We ran LDA on rescaled PBEsol geometries on the (223) surface of CoSi2 (fluorite structure, unreconstructed, terrace ending in a whole Si-Co-Si layer, vicinal to (111), second lowest-energy edge termination in PBEsol at midway chemical potentials, whose least coordinated atom is Si with 5 neighbours, stoichiometric) (remark: not checked against measurements) and found that its work function is 5.11 eV.

We ran r2SCAN ΔSCF on r2SCAN+rVV10 geometries on a C atom (in C5H5Ru; bonded to H, 2 C and Ru; one of 5 alike) of the adsorbed product of the step RuCp2 → Ru(C5H5)* + C5H5* on uncovered (111) face of rhodium (adsorbate coverage of 1.01 per nm²) (remark: not checked against measurements; the product may have lower forms) and found that its core-level C 1s binding-energy shift (relative to C bonded to H, 2 C and Ru in gaseous RuCp2, after adding the adsorbate-free surface's work function) is -0.43 eV, its initial-state part of the C 1s shift (relative to C bonded to H, 2 C and Ru in gaseous RuCp2, after adding the adsorbate-free surface's work function) is 1.77 eV and its final-state (screening) part of the C 1s shift (relative to C bonded to H, 2 C and Ru in gaseous RuCp2, after adding the adsorbate-free surface's work function) is -2.20 eV.

We ran HSE06-D3(BJ)//r2SCAN+rVV10 on tetrakis(dimethylamido)hafnium adsorbed on a full inhibitor layer of pyrrole (bound by pyrrole + OH* → C4H4N* + H2O; 3.3 per nm²) on amorphous HfO2 with 6.7 OH per nm² (1.19 nm² cell) (remark: not checked against measurements; one patch of a glass that a learned potential made) and found that its molecular adsorption energy (negative if bound) is -1.10 eV.

We ran transition-state theory on HSE06-D3(BJ)//r2SCAN+rVV10 on the reaction O-H* + Mo(cht)(CO)3 → O-Mo(CO)3(cht·H)* (Mo(cht)(CO)3 = tricarbonyl(cycloheptatriene)molybdenum) on Mo native oxide, modeled as a-MoO₃ with 4.1 OH/nm² (1.46 nm² supercell, gas pressure 10 Pa) (remark: r2SCAN+rVV10 missed its lab check on sticking probabilities; an electron probably moves on adsorption; its electronic state is in doubt; one patch of a glass that a learned potential made; with estimated vibrations) and found that its log10 of the rate constant of the reaction from the adsorbed state in s⁻¹ (250 °C) is -8.3.

We ran r2SCAN+rVV10 on rev-vdW-DF2 geometries on an ordered monolayer of the phosphonic acid C10H6F17O3P (R-PO(OH)2 → RPO3* + H2, R = 1H,1H,2H,2H-perfluorodecyl) on pristine TiN(100) (remark: not checked against measurements; a small difference, which magnifies errors) and found that its reaction energy per added molecule (on going from 2.80 to 3.20 per nm², negative if favourable) is -4.3 eV and its reaction energy per added molecule (on going from 3.20 to 3.74 per nm², negative if favourable) is -3.9 eV.

We ran r²SCAN on a regular Si-Si bond near the SiO₂/Si(001) interface (model 2) (1.9 Å into the Si from interface 1, at a site bonded to 2 O + 2 Si, Fermi level at the VBM of Si) (remark: one site in one model; not checked against measurements) and found that its formation energy from the neutral site as built (charge +2) is 1.81 eV, its formation energy from the neutral site as built (charge +1) is 1.56 eV and its formation energy from the neutral site as built (charge 0) is 0.00 eV.

When electron-impact cracking of SiF(NH₂)₃ gas to Si(NH₂)₃⁺ + F + 2e⁻ is calculated with PBE0-D3(BJ)//ωB97X-D3(BJ) (remark: not checked against measurements), the thermochemical threshold energy at 0 K is 12.19 eV.

When missing oxygen atom in the amorphous Ga₂O₃ network (180-atom supercell, sample 6) is calculated with r2SCAN + transition-state theory (remark: a learned potential made the glass; not checked against measurements; corrected for the glass's own relaxation), the activation energy of the defect's diffusivity (charge +2, 100 to 400 °C) is 1.86 eV and the log10 of the diffusivity's Arrhenius prefactor in cm²/s (charge +2, 100 to 400 °C) is -1.2.

When Zn/O co-substituted wurtzite GaN (4.17% of cation sites Zn, 4.17% of anion sites O) (relaxed lattice parameters and positions (zero stress), one Ga₄₆Zn₂N₄₆O₂ SQS, no configurational averaging) is calculated with HSE06 (remark: this method missed its lab check), the computed band gap (counting any defect levels) is 3.09 eV.

When the etch step (*O)3Si(CH3) + HCl(g) → (*O)3SiCl + CH4(g) (HCl replacing CH3) on non-crystalline SiO₂ carrying 4.1 Si-CH₃ moieties per nm² (initial coordination shell of the reacting Si: 3 O at 1.62, 1.64 and 1.67 Å plus 1 C at 1.85 Å, scissile bond 1.85 Å, supercell area 1.45 nm²) is calculated with transition-state theory on r2SCAN+rVV10 (remark: this method missed its lab check on barriers; may include the release of crowding strain; one patch of a glass that a learned potential made; one site of one small amorphous model), the log10 of the rate of crossing the barrier in s⁻¹ (from the gas at 1 Torr, per free site, 25 °C) is -24.2, the log10 of the rate of crossing the barrier in s⁻¹ (from the gas at 1 Torr, per free site, 250 °C) is -12.7, the log10 of the rate of crossing the barrier in s⁻¹ (from the gas at 1 Torr, per free site, 600 °C) is -6.5, the log10 of the rate constant of crossing the barrier in s⁻¹ (from the adsorbed state, 25 °C) is -19.7, the log10 of the rate constant of crossing the barrier in s⁻¹ (from the adsorbed state, 250 °C) is -6.3 and the log10 of the rate constant of crossing the barrier in s⁻¹ (from the adsorbed state, 600 °C) is 0.9.

We ran PBEsol on Ni-doped m-HfO₂ (P21/c), 6.25 cat% Ni, with 3.12% compensating O vacancies (relaxed lattice parameters and positions (zero stress), one Hf₃₀Ni₂O₆₂ SQS, no configurational averaging) (remark: not checked against measurements) and found that its energy relative to the polar Pca21 phase is -61.5 meV per formula unit.

We ran ωB97M-V//ωB97X-D3(BJ) on the gas-phase conversion of SiHCl₃ to SiHCl₂N(CH₃)₂ via protonolysis by HN(CH₃)₂ with release of HCl (remark: this method missed its lab check on activation energies; the saddle lies below the separated products) and found that its activation enthalpy at 298 K (from separated reactants, singlet path) is 13.4 kJ/mol.